B3LYP-D4/C-PCM with no outer waters predicts that aqueous [Ca(C6H6O7)(H2O)5] (dodecahedral, singlet, ligand bound by 1 alcohol OH and 2 carboxyl O, protonated at carboxyl O and coordinated alcohol O; ligand, in any protonation state: citrate) has a distance from the most positive H to its bonded O atom of 0.969 Å, a vibrational zero-point energy of 648.6 kJ mol⁻¹ and a calcium coordination number (CN) of 8.
B3LYP-D4/C-PCM with no outer waters gives [VOF(OH)(H2O)3]⁰(aq) (distorted Oh, 2S+1 = 2) a distance from the most positive H to its bonded O atom of 0.972 Å, a vibrational zero-point energy of 241.1 kJ mol⁻¹ and a vanadium coordination number (CN) of 6.
B3LYP-D4/C-PCM with no outer waters predicts that [Ru(SO4)(OH)(H2O)4]− in water (octahedral, singlet, ligand bound by 1 sulfuryl O; ligand, in any protonation state: sulfate) has a distance from the most positive H to its bonded O atom of 0.971 Å, a vibrational zero-point energy of 343.0 kJ mol⁻¹ and a ruthenium coordination number (CN) of 6.
B3LYP-D4/C-PCM with no outer waters gives the Ge(C6H4O2)2(OH)2²⁻ ion in water solution (octahedral, singlet, ligand bound by 4 phenolic O; ligand, in any protonation state: catecholate) a distance from the most positive H to its bonded O atom of 0.967 Å, a vibrational zero-point energy of 528.5 kJ mol⁻¹ and a germanium coordination number (CN) of 6.
B3LYP-D4/C-PCM with no outer waters gives [Cd(C3H2O4)(OH)(H2O)3]− in water (distorted trigonal bipyramidal, singlet, ligand bound by 1 carboxyl O; ligand, in any protonation state: malonate) a distance from the most positive H to its bonded O atom of 0.969 Å, a vibrational zero-point energy of 366.1 kJ mol⁻¹ and a cadmium coordination number (CN) of 5.
B3LYP-D4/C-PCM with no outer waters predicts that [Mn(C2H3O2)(OH)(H2O)4]⁰(aq) (distorted octahedral, sextet, ligand bound by 1 carboxyl O; ligand, in any protonation state: acetate) has a distance from the most positive H to its bonded O atom of 0.971 Å, a vibrational zero-point energy of 417.2 kJ mol⁻¹ and a manganese coordination number (CN) of 6.
B3LYP-D4/C-PCM with no outer waters gives aqueous [Ru(C6H5O7)(H2O)3]⁻ (octahedral, singlet, ligand bound by 1 alcohol OH and 2 carboxyl O, protonated at coordinated alcohol O; ligand, in any protonation state: citrate) a distance from the most positive H to its bonded O atom of 0.971 Å, a vibrational zero-point energy of 508.6 kJ mol⁻¹ and a ruthenium coordination number (CN) of 6.
B3LYP-D4/C-PCM with no outer waters predicts that aqueous [TeO(C2O4)(OH)4]²⁻ (octahedral, singlet, ligand bound by 1 carboxyl O; ligand, in any protonation state: oxalate) has a distance from the most positive H to its bonded O atom of 0.974 Å, a vibrational zero-point energy of 215.5 kJ mol⁻¹ and a tellurium coordination number (CN) of 6.
B3LYP-D4/C-PCM with no outer waters gives [Bi(H3SiO4)(OH)(H2O)5]⁺ dissolved in water (distorted pentagonal bipyramidal, singlet, ligand bound by 1 O, protonated at O ×3; ligand, in any protonation state: silicate) a distance from the most positive H to its bonded O atom of 0.972 Å, a vibrational zero-point energy of 469.9 kJ mol⁻¹ and a bismuth coordination number (CN) of 7.
B3LYP-D4/C-PCM with no outer waters predicts that [Y(C6H4O2)2(H2O)4]− in water (square antiprismatic, singlet, ligand bound by 4 phenolic O; ligand, in any protonation state: catecholate) has a distance from the most positive H to its bonded O atom of 0.970 Å, a vibrational zero-point energy of 703.2 kJ mol⁻¹ and an yttrium coordination number (CN) of 8.
B3LYP-D4/C-PCM with no outer waters gives [Sr(SO4)(OH)(H2O)5]− in water (capped trigonal prismatic, singlet, ligand bound by 1 sulfuryl O; ligand, in any protonation state: sulfate) a distance from the most positive H to its bonded O atom of 0.970 Å, a vibrational zero-point energy of 388.2 kJ mol⁻¹ and a strontium coordination number (CN) of 7.
B3LYP-D4/C-PCM with no outer waters predicts that aqueous [Cu(H3SiO4)2]⁻ (linear, singlet, ligand bound by 2 O, protonated at O ×6; ligand, in any protonation state: silicate) has a distance from the most positive H to its bonded O atom of 0.969 Å, a vibrational zero-point energy of 247.1 kJ mol⁻¹ and a copper coordination number (CN) of 2.
B3LYP-D4/C-PCM with no outer waters gives [Cu(C6H6NO6)(H2O)2]− in water (octahedral, doublet, ligand bound by 1 amine N and 3 carboxyl O; ligand, in any protonation state: nitrilotriacetate) a distance from the most positive H to its bonded O atom of 0.972 Å, a vibrational zero-point energy of 469.5 kJ mol⁻¹ and a copper coordination number (CN) of 6.
B3LYP-D4/C-PCM with no outer waters gives the Te(PO4)(OH)5²⁻ ion in water solution (octahedral, singlet, ligand bound by 1 phosphoryl O; ligand, in any protonation state: phosphate) a distance from the most positive H to its bonded O atom of 0.974 Å, a vibrational zero-point energy of 221.4 kJ mol⁻¹ and a tellurium coordination number (CN) of 6.
B3LYP-D4/C-PCM with no outer waters predicts that [Ga(C5H10NO2S)(H2O)4]²⁺ dissolved in water (octahedral, singlet, ligand bound by 1 amine N and 1 carboxyl O; ligand, in any protonation state: L-methioninate) has a distance from the most positive H to its bonded O atom of 0.975 Å, a vibrational zero-point energy of 678.1 kJ mol⁻¹ and a gallium coordination number (CN) of 6.